DFT results

Q: What does r²SCAN give for the (210) face of FeB-type YPt in Pnma, No. 62?
A: The specific surface energy is 1.15 J/m2.

Task: estimate the r²SCAN result for the (100) surface of LiTi7Al24 in P4/mmm.
Answer: specific surface energy 1.76 J/m2

Task: estimate the r²SCAN result for the (001) face of monoclinic NaNdPdO3 in C2/m, No. 12.
Answer: specific surface energy 0.46 J/m2

Task: estimate the r²SCAN result for the (100) surface of Ag3TaS4 in P-43m (remark: may be polar).
Answer: specific surface energy 0.50 J/m2

Task: estimate the r2SCAN+U+rVV10 result for the (0001) face of trigonal Ni7GeO16 in P-3m1, No. 164 (spin polarisation off).
Answer: specific surface energy 0.20 J/m2

Q: What does r²SCAN give for the (001) face of orthorhombic Tl2Cu2GeTe4 in Ibam, No. 72?
A: The specific surface energy is 0.30 J/m2.

Q: What does r²SCAN give for the (311) surface of double perovskite Sr2AlTaO6 in Fm-3m?
A: The specific surface energy is 1.47 J/m2.

Task: estimate the r²SCAN result for the (10-1) face of monoclinic Au2CdSn in P2_1/m, No. 11.
Answer: specific surface energy 0.55 J/m2

Q: What does r2SCAN+rVV10 give for the (111) face of monoclinic Au2SnSe3 in Cc, No. 9 (remark: may be polar)?
A: The specific surface energy is 0.35 J/m2.

Q: What does PBEsol give for the (105) surface of Ti4Al in Imma?
A: The specific surface energy is 2.12 J/m2.

Q: What does r²SCAN give for the (10-12) face of hexagonal Zr5Sb3P in P6_3/mcm, No. 193?
A: The specific surface energy is 1.21 J/m2.

Q: What does r2SCAN+rVV10 give for the (110) face of monoclinic C4S2F12 in P2_1/c, No. 14?
A: The specific surface energy is 0.13 J/m2.

Q: What does r²SCAN give for the (131) surface of Fe2Co3Si in Cmmm?
A: The specific surface energy is 2.36 J/m2.

Q: What does r2SCAN+rVV10 give for the (11-1) face of monoclinic Hg2InBi5 in Cm, No. 8?
A: The specific surface energy is 0.46 J/m2.

Task: estimate the r2SCAN+rVV10 result for the (110) face of monoclinic RbYBr4 in C2/c, No. 15.
Answer: specific surface energy 0.08 J/m2

Task: estimate the r²SCAN result for the (0001) face of hexagonal Ti2Ge in P-62m, No. 189.
Answer: specific surface energy 2.04 J/m2

Task: estimate the RPBE result for the (12-2) face of monoclinic Pd6Ag5Sn in P2/m, No. 10.
Answer: specific surface energy 0.86 J/m2

Task: estimate the r²SCAN result for the (312) face of tetragonal Zn5SeS4 in I-4, No. 82.
Answer: specific surface energy 0.52 J/m2

Task: estimate the r2SCAN+rVV10 result for the (111) face of orthorhombic Ti6ON2 in Pnnm, No. 58.
Answer: specific surface energy 2.76 J/m2

Task: estimate the r²SCAN result for the (0001) surface of TiPtGa in P63/mmc.
Answer: specific surface energy 1.40 J/m2

Q: What does PBEsol give for the (150) surface of PrNiSi2 in Cmcm (no spin)?
A: The specific surface energy is 1.58 J/m2.

Q: What does r²SCAN give for the (001) face of monoclinic Ca2Pd6Sb in C2/m, No. 12?
A: The specific surface energy is 1.03 J/m2.

Q: What does r²SCAN give for the (10-12) surface of Sr3CrN3 in P63/m (no spin)?
A: The specific surface energy is 0.80 J/m2.

Task: estimate the r2SCAN+U+rVV10 result for the (10-1) surface of Cu(IO3)2 in P21.
Answer: specific surface energy 0.54 J/m2